Simulation summary

Calculations on a free-standing (001) film of 2 cation layers cut from tetragonal (P42/nmc) ZrO2 (indexed on a 3.6 × 3.6 × 5.2 Å cell, with 2 × (O replaced by 2 F) on each face per 26 Å² cell) with r2SCAN+rVV10 (remark: not checked against measurements; the film left that phase as it relaxed, and what it became depends on the search) yield a mean interplanar spacing of cation planes 1 and 2 over both film surfaces, indexed from each surface inwards of 2.707 Å.